DFT results

Within crystal optics for second-harmonic generation (PBE's bands, shifted to HSE06's gap), CsSn(CO₃)F in P6̄m2, #187 (wavelength: 1064) is found to have a birefringence at 1064 nm of 0.138 and a shortest phase-matched harmonic of 402 nm.